Simulation summary

NaHoNiWO6 (P21) (300 K) was studied in r2SCAN+U, where its third-order force as a percentage of the second-order force for classical thermal displacements equals 16, its 100 × τ_4ph⁻¹/τ_total⁻¹ for heat-carrying modes equals 5 and its tunnelling contribution as a percentage of thermal conductivity equals 9.